Within PET-OMAD-S (machine-learned potential), AuIn8Pd in C222, No. 21 is found to have a lowest zone-center optical phonon frequency (negative if imaginary) of 29.36 cm^-1.

Within GGA-PBE, HfSi2CGe2 in P3m1 is found to have a unit-cell parameter a of 3.168 Å, a unit-cell edge length c of 11.50 Å, a ρ_calc of 6.511 g cm⁻³ and a mean NN distance of 2.224 Å.

Cl8Ge3 in P2_1/c, No. 14 (+1.6% uniaxial strain along [010], other dimensions held) was studied in rev-vdW-DF2, where its mean NN distance equals 2.372 Å, its minimum first-shell distance around Ge equals 2.283 Å and its longest Ge–X distance (X = first-shell neighbor) equals 2.486 Å.

Within r²SCAN, Ge5Na in P-42_1m, No. 113 (-1% uniaxial strain along [110]) (remark: doubtful) is found to have a strain energy per atom of 1.066 meV/atom.